| Crystal | Space group | Case | Theory | Density of states within about 0.2 eV of the Fermi energy [states/eV per atom] | Fermi velocity averaged over the Fermi surface [10⁵ m/s] |
|---|---|---|---|---|---|
| Zr2AgCu | No. 99 | in the unit cell of Ti2AgCu | hybrid DFT (HSE06) | 0.411 | 6.352 |